Simulation summary

crystal  symmetry  system  method  result  measured
Sc₃Pd₂Ni  P4/mmm  ε_[110] = -1%, uniaxial  MACE-MPA-0 (machine-learned potential)  lowest q = 0 optical phonon frequency ν_opt (minus sign if imaginary) 72.96 1/cm  -
HfIr₂Cu  P4/mmm  -  optPBE-vdW  lowest q = 0 optical phonon frequency ν_opt (minus sign if imaginary) 106.1 1/cm  -
Hg2Mg4SeTe5  P3m1  -1.6% uniaxial strain along [11-20]  PBEsol  lowest q = 0 optical phonon frequency ν_opt (minus sign if imaginary) 14.80 1/cm  -
ScZr₂Al  I4/mmm  -  PBEsol  lowest q = 0 optical phonon frequency ν_opt (minus sign if imaginary) 94.21 1/cm; e-ph resistivity at 300 K (I ∥ ab) 31.06 uOhm cm; e-ph resistivity at 300 K (I ∥ c) 50.88 uOhm cm; electron-phonon coupling strength λ 0.752; average distance an electron travels between collisions at 300 K 3.677 nm  -
SnCd₅S₂Te₄  Cm  same cell size and shape as SnGe₅S₂Te₄  r2SCAN  lowest q = 0 optical phonon frequency ν_opt (minus sign if imaginary) 21.67 1/cm  -
V₂IrC  R3m  ε_[112̄0] = -0.5%, uniaxial  HSE06  lowest q = 0 optical phonon frequency ν_opt (minus sign if imaginary) 133.8 1/cm  -
LuSbI6  C2  +2% biaxial strain in the (001) plane  r2SCAN+D3(BJ)  lowest q = 0 optical phonon frequency ν_opt (minus sign if imaginary) 32.07 1/cm  -
Gd₃ScN  Pm3̄m  -  PBEsol  lowest q = 0 optical phonon frequency ν_opt (minus sign if imaginary) 94.25 1/cm  -
AlGa₂  Fd3̄m  -  PBEsol  lowest q = 0 optical phonon frequency ν_opt (minus sign if imaginary) -65.36 1/cm  -
Zn₂GeO₄ (zinc germanate)  Imma  same cell size and shape as Zn₂SiO₄  PBEsol  lowest q = 0 optical phonon frequency ν_opt (minus sign if imaginary) 95.34 1/cm; direction-averaged optical dielectric constant 4.500; directionally averaged long-wavelength refractive index 2.121  unstrained Zn2GeO4 (hexagonal, R-3): refractive index 1.802 (at 589 nm, along c)
SrLaNO  R3m  -  r2SCAN  lowest q = 0 optical phonon frequency ν_opt (minus sign if imaginary) 87.05 1/cm; mean κ_lat (T = 300 K) 5.866 W/(m K); lattice thermal conductivity perpendicular to the c axis at 300 K 6.498 W/(m K); κL along the c axis at 300 K 4.602 W/(m K); orientation-averaged phonon thermal conductivity at 300 K for isotopically pure material 5.873 W/(m K)  -
LaSeF (lanthanum fluoride selenide)  R3̄m  -  PET-MAD-S 1.6 (machine-learned potential)  lowest q = 0 optical phonon frequency ν_opt (minus sign if imaginary) 32.33 1/cm  -
ScZrN  P6̄m2  under biaxial strain of -1.5% in the (112̄0) plane  PET-MAD-S 1.6 (machine-learned potential)  lowest q = 0 optical phonon frequency ν_opt (minus sign if imaginary) 71.65 1/cm  -
La₃LuS₆  P3m1  -  r2SCAN  lowest q = 0 optical phonon frequency ν_opt (minus sign if imaginary) 47.71 1/cm; direction-averaged optical dielectric constant 6.328; directionally averaged long-wavelength refractive index 2.515; ne − no -0.038  -
Sn₂TiS₃Se₃  P3m1  at a pressure of 2 GPa  r2SCAN+rVV10  lowest q = 0 optical phonon frequency ν_opt (minus sign if imaginary) 27.43 1/cm  -
TiNi₅P  P4/mmm  -  PET-OMat-S (machine-learned potential)  lowest q = 0 optical phonon frequency ν_opt (minus sign if imaginary) 149.8 1/cm  -